Calculated properties

hexagonal GaN, missing gallium atom adjacent to manganese at the gallium position, charge -3, spin 2, about Cs symmetry, nucleus: Ga with 4 N at 1.93 to 1.96 Å, 3.27 Å from the atom with the most spin, mean of 2 alike by DFT-HSE06 (remark: may be spin-contaminated; the isotropic part lacks core polarization) => gallium-69 hyperfine parameter along the principal axis of weakest coupling 8.77 MHz, ⁶⁹Ga principal hyperfine coupling constant (second largest in magnitude) 9.39 MHz, ⁶⁹Ga principal hyperfine coupling constant (largest in magnitude) 11.1 MHz